| crystal | system | functional | remark | momentum-transfer cross section (at 100 eV) [Å²] | momentum-transfer cross section (at 300 eV) [Å²] | momentum-transfer cross section (at 1000 eV) [Å²] | momentum-transfer cross section (at 3000 eV) [Å²] |
|---|---|---|---|---|---|---|---|
| Cd + Cd system (two neutral atoms in free space) | energies in the center-of-mass system, classical scattering by the repulsive branch of the lowest state identified | scalar-relativistic LDA | not checked against measurements | 5.41 | 3.48 | 1.94 | 1.06 |
| isolated In⁰–Hg⁰ atom pair | energies in the center-of-mass system, classical scattering by the repulsive branch of the lowest state identified | scalar-relativistic Hartree-Fock | not checked against measurements | 5.90 | 3.88 | 2.22 | 1.24 |
| isolated K⁰–Pd⁰ atom pair | energies in the center-of-mass system, classical scattering by the repulsive branch of the lowest state identified | scalar-relativistic LDA | not checked against measurements | 3.85 | 2.41 | 1.32 | 0.654 |
| isolated V⁰–Mn⁰ atom pair | energies in the center-of-mass system, classical scattering by the repulsive branch of the lowest state identified | scalar-relativistic CCSD(T) | not checked against measurements; less sure, as one determinant describes the pair poorly | 2.75 | 1.75 | 0.988 | 0.500 |
| isolated Ne⁰–Mg⁰ atom pair | energies in the center-of-mass system, classical scattering by the repulsive branch of the lowest state identified | scalar-relativistic Hartree-Fock | not checked against measurements | 2.28 | 1.16 | 0.466 | 0.185 |
| isolated Kr⁰–Tc⁰ atom pair | energies in the center-of-mass system, classical scattering by the repulsive branch of the lowest state identified | scalar-relativistic PBE0 | not checked against measurements | 4.78 | 3.02 | 1.63 | 0.849 |
| isolated Ne⁰–I⁰ atom pair | energies in the center-of-mass system, classical scattering by the repulsive branch of the lowest state identified | scalar-relativistic PBE0 | not checked against measurements | 3.49 | 2.13 | 1.04 | 0.489 |
| isolated Mn⁰–Ir⁰ atom pair | energies in the center-of-mass system, classical scattering by the repulsive branch of the lowest state identified | scalar-relativistic ωB97M-V | not checked against measurements | 4.01 | 2.66 | 1.56 | 0.865 |